Computed values

r²SCAN gives ScPt2B (P6222) a B0 of 190 GPa.

r²SCAN predicts that BaIr2GaAs (I4mm) has a B0 of 77 GPa.